Simulation summary

According to r²SCAN, Rb2InGaH4 (space group Amm2) has a volume per atom of 21.9 Å³ per atom.
At the MACE-MPA-0 (machine-learned potential) level, Sn₄PbTe₅ (space group R3̄m, rhombohedral) shows a volume per atom of 33.3 Å³ per atom.